Computed values

| crystal | space group | system | functional | remark | binding energy to the step (from its best terrace site to its best step site, positive if it gathers at steps) [eV] | change in the step energy per length (on moving the C from the terrace to the step) [meV/Å] | log10 of the ratio of its best step site's occupancy to its best terrace site's (dilute Boltzmann estimate at 25 °C) | log10 of the ratio of its best step site's occupancy to its best terrace site's (dilute Boltzmann estimate at 200 °C) | log10 of the ratio of its best step site's occupancy to its best terrace site's (dilute Boltzmann estimate at 400 °C) |
|---|---|---|---|---|---|---|---|---|---|
| elemental ruthenium (Ru) | P6₃/mmc | atomic carbon adsorbed on the (0001) surface, (01-19) vicinal surface, no reconstruction, A/B step alternation, avg. terrace width 10.5 Å, B step (close-packed edge, triangular microfacet), 1 C per 8.1 Å of step length | RPBE on rescaled PBEsol geometries | not checked against measurements | -0.25 | 31 | -4.2 | -2.7 | -1.9 |